Calculated properties

## HfCoNiCu [Pmmm]
r²SCAN results
Re(ε) at 633 nm: 7.9
imaginary part of the dielectric constant at a wavelength of 633 nm: 43

## La2Pd5Ga [I4mm]
r²SCAN results
Re(ε) at 633 nm: -0.81
imaginary part of the dielectric constant at a wavelength of 633 nm: 16

## Au5Ga [P21/m]
r²SCAN results
Re(ε) at 633 nm: -17
imaginary part of the dielectric constant at a wavelength of 633 nm: 12

## MgCu4ZnGa2 [P4/mmm]
r²SCAN results
Re(ε) at 633 nm: 1.7
imaginary part of the dielectric constant at a wavelength of 633 nm: 26